Computed values

A sheet of Sb4S3Te3 was studied in GGA-PBEsol (remark: doubtful), where its E_vac − E_CBM equals 4.96 eV. Within PBE+rVV10L, a 2D slab of Janus SnSSe (number of layers: 3) (remark: doubtful) is found to have an E_vac − E_CBM of 5.73 eV. The (100) facet of monoclinic Ru₂Sb₂TeS [P2₁, no. 4] (11.9 Å thick) was studied in LAK, where its E_vac − E_CBM equals 4.63 eV. The (110) facet of zinc-blende SiGe [F-43m, no. 216] (5.9 Å thick hydrogen-passivated film) was studied in HSEsol, where its E_vac − E_CBM equals 2.99 eV. The (001) facet of tetragonal HfZrO₄ [P-42₁m, no. 113] (6.4 Å thick) was studied in GGA-PBE, where its E_vac − E_CBM equals 2.29 eV. Within GGA-PBEsol, the (010) surface of AlGaPAs [Pmc21] (13.6 Å film) is found to have an E_vac − E_CBM of 4.21 eV. The (100) facet of monoclinic YNbO₄ [P2₁, no. 4] (5.2 Å thick) was studied in GGA-PBE, where its E_vac − E_CBM equals 4.00 eV. The (11-20) facet of trigonal CdHg₂Te₃ [P3m1, no. 156] (9.2 Å thick) was studied in GGA-PBEsol, where its E_vac − E_CBM equals 4.19 eV. The (11-20) facet of trigonal CaGaGeH [P3m1, no. 156] (6.2 Å thick) was studied in HSE06@PBE, where its E_vac − E_CBM equals 3.42 eV. Within revTPSS, a slab cut parallel to the (0001) plane of In₂O₃ (approximately 10 Å thick) is found to have an E_vac − E_CBM of 4.97 eV. The (110) facet of cubic AlSb [F-43m, no. 216] (10.9 Å thick) was studied in r²SCAN, where its E_vac − E_CBM equals 4.26 eV. When the (110) surface of AlSb (F-43m) is measured, the electron affinity is 3.65 eV (single crystal, (110) face, photoelectric threshold minus gap). Within HSE, the (100) facet of tetragonal Na₆PbO₅ [I4mm, no. 107] (11.7 Å thick) is found to have an E_vac − E_CBM of 3.32 eV. Within r²SCAN, the (11-20) surface of CaCd2P2 [P-3m1] (6.5 Å film) is found to have an E_vac − E_CBM of 3.84 eV. A 2D slab of rhombohedral BiSbSTe₂ [R3m, no. 160] (number of layers: 2) was studied in HSE06@PBE (remark: doubtful), where its E_vac − E_CBM equals 4.17 eV. Within HSE06@PBE, a 2D slab of monoclinic In₄Se₃S [Cm, no. 8] (1L) (remark: doubtful) is found to have an E_vac − E_CBM of 4.12 eV. A slab cut parallel to the (11-20) plane of NaYF₄ (thickness ≈ 8 Å, indexed as {110} in the underlying cubic cell, Tl substituted for the outermost Y) was studied in LDA, where its E_vac − E_CBM equals 4.64 eV.